Computed values

We ran PBEsol+SOC on PuNa3O4 [No. 69] and found that its net magnetization is 0.3 μ_B/atom.